Computed values

compound  symmetry  system  theory  work function [eV]
B33 ZrNi  Cmcm  (001) surface, ending in ZrNi over ZrNi  DFT-r2SCAN  3.9